LAK gives TiV2W3N6 (space group Imm2) (remark: doubtful: it includes the strain energy of another functional's geometry) an excess enthalpy over a mechanical mixture of Imm2 VWN2 and Imm2 TiWN2 of -0.657 meV atom⁻¹.